Calculated properties

- gaseous NCO, name: the neutral radical of the isocyanato ligand: binary-encounter-Bethe (BEB) theory on G0W0 levels//ωB97X-D3(BJ) (remark: not checked against measurements) total electron-impact ionization cross section at 15 eV 0.191 Å², total electron-impact ionization cross section at 20 eV 0.908 Å², total electron-impact ionization cross section at 30 eV 2.32 Å², total electron-impact ionization cross section at 50 eV 3.77 Å², total electron-impact ionization cross section at 70 eV 4.28 Å², total electron-impact ionization cross section at 100 eV 4.41 Å²
- gaseous TaF5(C2H4), name: (ethylene)pentafluorotantalum: binary-encounter-Bethe (BEB) theory on G0W0 levels//ωB97X-D3(BJ) (remark: not checked against measurements) total electron-impact ionization cross section at 15 eV 0.269 Å², total electron-impact ionization cross section at 20 eV 2.60 Å², total electron-impact ionization cross section at 30 eV 7.24 Å², total electron-impact ionization cross section at 50 eV 11.9 Å², total electron-impact ionization cross section at 70 eV 13.8 Å², total electron-impact ionization cross section at 100 eV 14.5 Å²
- gaseous CdF2, name: cadmium difluoride: binary-encounter-Bethe (BEB) theory on G0W0 levels//ωB97X-D3(BJ) (remark: not checked against measurements) total electron-impact ionization cross section at 15 eV 0.274 Å², total electron-impact ionization cross section at 20 eV 1.30 Å², total electron-impact ionization cross section at 30 eV 3.37 Å², total electron-impact ionization cross section at 50 eV 5.56 Å², total electron-impact ionization cross section at 70 eV 6.45 Å², total electron-impact ionization cross section at 100 eV 6.87 Å²
- gaseous PO2F, name: fluorodioxophosphorus: binary-encounter-Bethe (BEB) theory on Hartree-Fock orbitals with an ωB97M-V threshold (remark: not checked against measurements) total electron-impact ionization cross section at 15 eV 0.0969 Å², total electron-impact ionization cross section at 20 eV 0.795 Å²
- gaseous ReO3H, name: hydridotrioxorhenium: binary-encounter-Bethe (BEB) theory on G0W0 levels//ωB97X-D3(BJ) (remark: not checked against measurements) total electron-impact ionization cross section at 15 eV 0.445 Å², total electron-impact ionization cross section at 20 eV 2.28 Å², total electron-impact ionization cross section at 30 eV 5.12 Å², total electron-impact ionization cross section at 50 eV 7.86 Å², total electron-impact ionization cross section at 70 eV 8.80 Å², total electron-impact ionization cross section at 100 eV 9.04 Å²
- gaseous CF2, name: difluorocarbene: binary-encounter-Bethe (BEB) theory on G0W0 levels//ωB97X-D3(BJ) (remark: not checked against measurements) total electron-impact ionization cross section at 15 eV 0.161 Å², total electron-impact ionization cross section at 20 eV 0.557 Å², total electron-impact ionization cross section at 30 eV 1.72 Å², total electron-impact ionization cross section at 50 eV 3.07 Å², total electron-impact ionization cross section at 70 eV 3.65 Å², total electron-impact ionization cross section at 100 eV 3.92 Å²
- gaseous CrO2Cl2, name: dichlorodioxochromium: binary-encounter-Bethe (BEB) theory on G0W0 levels//ωB97X-D3(BJ) (remark: not checked against measurements) total electron-impact ionization cross section at 15 eV 1.00 Å², total electron-impact ionization cross section at 20 eV 3.77 Å², total electron-impact ionization cross section at 30 eV 7.65 Å², total electron-impact ionization cross section at 50 eV 11.2 Å², total electron-impact ionization cross section at 70 eV 12.2 Å², total electron-impact ionization cross section at 100 eV 12.2 Å²
- gaseous HfF4(OMe2), name: (dimethyl ether)tetrafluorohafnium: binary-encounter-Bethe (BEB) theory on G0W0 levels//ωB97X-D3(BJ) (remark: not checked against measurements) total electron-impact ionization cross section at 15 eV 0.317 Å², total electron-impact ionization cross section at 20 eV 3.02 Å², total electron-impact ionization cross section at 30 eV 7.92 Å², total electron-impact ionization cross section at 50 eV 12.9 Å², total electron-impact ionization cross section at 70 eV 14.9 Å², total electron-impact ionization cross section at 100 eV 15.6 Å²
- gaseous BF3(NHMe2), name: (dimethylamine)trifluoroboron: binary-encounter-Bethe (BEB) theory on G0W0 levels//ωB97X-D3(BJ) (remark: not checked against measurements) total electron-impact ionization cross section at 15 eV 0.250 Å², total electron-impact ionization cross section at 20 eV 2.37 Å², total electron-impact ionization cross section at 30 eV 6.55 Å², total electron-impact ionization cross section at 50 eV 10.8 Å², total electron-impact ionization cross section at 70 eV 12.4 Å², total electron-impact ionization cross section at 100 eV 12.8 Å²
- gaseous CoF2Cl, name: chlorodifluorocobalt: binary-encounter-Bethe (BEB) theory on G0W0 levels//ωB97X-D3(BJ) (remark: not checked against measurements) total electron-impact ionization cross section at 15 eV 0.383 Å², total electron-impact ionization cross section at 20 eV 1.92 Å², total electron-impact ionization cross section at 30 eV 4.45 Å², total electron-impact ionization cross section at 50 eV 7.03 Å², total electron-impact ionization cross section at 70 eV 8.00 Å², total electron-impact ionization cross section at 100 eV 8.38 Å²
- gaseous H2O, name: water: binary-encounter-Bethe (BEB) theory on G0W0 levels//ωB97X-D3(BJ) (remark: not checked against measurements) total electron-impact ionization cross section at 15 eV 0.128 Å², total electron-impact ionization cross section at 20 eV 0.568 Å², total electron-impact ionization cross section at 30 eV 1.35 Å², total electron-impact ionization cross section at 50 eV 2.14 Å², total electron-impact ionization cross section at 70 eV 2.42 Å², total electron-impact ionization cross section at 100 eV 2.48 Å²
- gaseous CO, name: carbon monoxide: binary-encounter-Bethe (BEB) theory on G0W0 levels//ωB97X-D3(BJ) (remark: not checked against measurements) total electron-impact ionization cross section at 15 eV 0.0389 Å², total electron-impact ionization cross section at 20 eV 0.431 Å², total electron-impact ionization cross section at 30 eV 1.37 Å², total electron-impact ionization cross section at 50 eV 2.31 Å², total electron-impact ionization cross section at 70 eV 2.65 Å², total electron-impact ionization cross section at 100 eV 2.75 Å²
- gaseous CF3SF5, name: trifluoromethylsulfur pentafluoride: binary-encounter-Bethe (BEB) theory on G0W0 levels//ωB97X-D3(BJ) (remark: not checked against measurements) total electron-impact ionization cross section at 15 eV 0.0273 Å², total electron-impact ionization cross section at 20 eV 1.07 Å², total electron-impact ionization cross section at 30 eV 4.80 Å², total electron-impact ionization cross section at 50 eV 9.44 Å², total electron-impact ionization cross section at 70 eV 11.6 Å², total electron-impact ionization cross section at 100 eV 12.8 Å²